Within PET-MAD-S 1.6 (machine-learned potential), AuAgTi6 (Pm-3, #200) is found to have a formation energy of -0.18 eV/atom. BiAuSr (I4_1md, #109) was studied in TM (remark: doubtful: it includes the strain energy of another functional's geometry), where its energy relative to the P-6m2 structure equals 37.17 meV/atom. ZnBeTe2 (P-4m2, #115) (ε_biax = -1.5% in the (001) plane) was studied in HSE06@PBE, where its theoretical band gap equals 2.21 eV. Within HSE06, SnSi4O9 (C2) (at 1.5 GPa) is found to have a theoretical band gap of 4.50 eV. Al3FeZr2 (R-3m, #166) (magnetic configuration: parallel) was studied in LDA (remark: doubtful), where its volume equals 15.9 Å³/atom. BiInRbH (R3m, #160) was studied in PBEsol, where its elastic constant C44 equals 9.29 GPa, its Poisson's ratio (Hill average) equals 0.272, its longitudinal speed of sound in a polycrystal equals 2.529 km/s, its transverse speed of sound in a polycrystal equals 1.416 km/s and its elastic Debye temperature equals 148.9 K. Within r²SCAN, InCdLiTe2Se (P1, #1) (P1 ordering, 50% unlike pairs) is found to have a volume of 31.6 Å³/atom. Within SevenNet-l3i5 (machine-learned potential), ZrBaS4 (C2/c, #15) is found to have a formation energy of -1.40 eV/atom. Cd2SrK2Te4 (C2/m, #12) (-2.4% biaxial strain parallel to (010), zero out-of-plane strain) was studied in mBJ, where its theoretical smallest direct gap equals 2.180 eV. AgCaSb (Pnma, #62) (ε_biax = +1.5% in the (001) plane) was studied in ωB97X, where its theoretical band gap equals 4.29 eV. Within PBEsol, ZnCo2RhSc4 (R-3m, #166) is found to have a density of states within about 0.2 eV of the Fermi level of 0.550 states/eV per atom. SnS3 (P4/nmm, #129) was studied in OFR2, where its volume equals 20.9 Å³/atom. Cd2Zn2Se3Te (C2) (-1% biaxial strain in the (001) plane) was studied in HSE06, where its lattice constant a equals 13.21 Å, its lattice constant b equals 5.984 Å, its lattice constant c equals 6.108 Å, its density equals 5.527 g/cm³, its mean distance to the nearest neighbour equals 2.536 Å and its shortest distance from Zn to its first shell of neighbours equals 2.466 Å. Within r2SCAN+rVV10, CdCl2-type CoCl2 (R-3m) is found to have a magnetic moment of 1.00 μB/atom. Within PBEsol, V3NbFe2 (P4/mmm) is found to have a volume of 12.7 Å³/atom. Pb4GeS5 (I4, #79) (ε_biax = -1.6% in the (001) plane) was studied in HSE06, where its theoretical smallest direct gap equals 1.003 eV and its median energy of the optical transitions equals 3.437 eV. Al4In2As5Sb (P3m1, #156) was studied in PET-OMAD-S (machine-learned potential), where its elastic constant C44 equals 25.00 GPa, its Poisson's ratio (Hill average) equals 0.290, its Vickers hardness (empirical estimate) equals 4.344 GPa, its longitudinal speed of sound in a polycrystal equals 4.644 km/s, its transverse speed of sound in a polycrystal equals 2.527 km/s and its elastic Debye temperature equals 284.7 K. Within MACE-MPA-0+D3(BJ) (machine-learned potential), Hf3ZrS2Se6 (P3m1) is found to have a bulk modulus of 34 GPa. Within PBEsol, TiZrPb2O6 (P4mm, #99) (remark: without LO-TO splitting) is found to have a highest zone-center phonon of 783 cm-1. C4Cl6Ge2O4Ru (P2_1/c, #14) (at 4 gigapascals) was studied in optB88-vdW (remark: doubtful), where its hole mass (harmonic mean over directions) equals 3.772 m_e. Within vdW-DF-cx, YB6 (Pm-3m, #221) (ε_biax = -2% in the (110) plane) is found to have a density of states within about 0.2 eV of the Fermi level of 0.119 states/eV per atom. AuIn (P4/mmm) was studied in PBEsol, where its lattice constant a equals 3.260 Å, its lattice constant c equals 3.749 Å, its density equals 13.00 g/cm³ and its mean distance to the nearest neighbour equals 2.971 Å. Within CHGNet 0.3.0 (machine-learned potential), W2ZnMgO8 (P2, #3) is found to have a lowest optical phonon at the zone centre (negative if imaginary) of 74.18 cm⁻¹. Al2MgSe4 (I-42m, #121) was studied in MS-PBEl (remark: doubtful: it includes the strain energy of another functional's geometry), where its energy relative to the I-4 order equals 21.67 meV/atom. Ir6CrNb (P4/mmm, #123) was studied in LDA+SOC, where its density of states within about 0.2 eV of the Fermi level equals 0.737 states/eV per atom, its largest spin moment on one atom equals 1.440 μB and its largest orbital moment on one atom, in size equals 0.021 μB. Within HSE06+D3(BJ), C46H26Br6N8O12 (P-1) (at 1.5 GPa) (remark: without LO-TO splitting) is found to have a highest zone-center phonon of 3424 cm-1. Within HSE06, La5Nb2O12 (C2/m) (+0.75% uniaxial strain along [100]) is found to have a density of states within about 0.4 eV of the Fermi level of 0.077 states/eV per atom. In3CdZn2Sr3Ba3 (Imm2, #44) was studied in r²SCAN, where its volume equals 34.8 Å³/atom. ReZnPb2O6 (I4/m, #87) was studied in r²SCAN, where its volume equals 12.7 Å³/atom. Pt2Hf2S3Se5 (P3m1, #156) (-1% uniaxial strain parallel to [1-100]) was studied in PET-MAD-S 1.6+D3(BJ) (machine-learned potential), where its volume equals 22.0 Å³/atom. HBr phase III (ε_biax = -2.4% in the (001) plane) was studied in PBEsol+D3(BJ), where its hole mass (harmonic mean over directions) equals 1.131 m_e. AgLaBaSe3 (P2_1/m, #11) was studied in WC, where its theoretical smallest direct gap equals 1.103 eV.